Calculated properties

Q: What does r2SCAN give for Hf$_{4}$Cd$_{2}$O (C2/m)?
A: The ρ$_{calc}$ is 12.18 g/cm^3, the decomposition energy (negative if stable) is 118 meV/atom, the cohesive energy of the solid is 5.16 eV atom⁻¹ and the total density of states (TDOS) at E$_{F}$ is 0.68 per eV per atom.

Task: estimate the r2SCAN result for Ba$_{2}$Ta$_{15}$O$_{32}$ (R$\bar{3}$).
Answer: ρ$_{calc}$ 9.30 g/cm^3, decomposition energy (negative if stable) -17 meV/atom, cohesive energy of the solid 7.39 eV atom⁻¹ and total density of states (TDOS) at E$_{F}$ 0.20 per eV per atom

Q: What does r2SCAN+rVV10 give for InSiSe$_{3}$ (P$\bar{3}$1m)?
A: The ρ$_{calc}$ is 5.05 g/cm^3, the decomposition energy (negative if stable) is -52 meV/atom and the cohesive energy of the solid is 3.73 eV atom⁻¹.

Task: estimate the r2SCAN result for Zr2Ni3P3 (Pnma).
Answer: ρ$_{calc}$ 6.74 g/cm^3, decomposition energy (negative if stable) -16 meV/atom, cohesive energy of the solid 5.57 eV atom⁻¹ and total density of states (TDOS) at E$_{F}$ 0.47 per eV per atom

Task: estimate the r2SCAN result for SrRh$_{3}$As$_{2}$ (C2/m).
Answer: ρ$_{calc}$ 8.63 g/cm^3, decomposition energy (negative if stable) 3 meV/atom, cohesive energy of the solid 4.74 eV atom⁻¹ and total density of states (TDOS) at E$_{F}$ 0.43 per eV per atom

Task: estimate the r2SCAN result for Y3Ga11 (Immm).
Answer: ρ$_{calc}$ 6.48 g/cm^3, decomposition energy (negative if stable) 44 meV/atom, cohesive energy of the solid 3.58 eV atom⁻¹ and total density of states (TDOS) at E$_{F}$ 0.25 per eV per atom

Task: estimate the HSE06 result for Hf$_{6}$PtC$_{4}$ (C2/m).
Answer: ρ$_{calc}$ 12.89 g/cm^3 and decomposition energy (negative if stable) 173 meV/atom

Q: What does r2SCAN give for ZrMoN$_{2}$ (Pnma)?
A: The ρ$_{calc}$ is 8.11 g/cm^3, the decomposition energy (negative if stable) is -34 meV/atom, the cohesive energy of the solid is 6.51 eV atom⁻¹ and the total density of states (TDOS) at E$_{F}$ is 0.29 per eV per atom.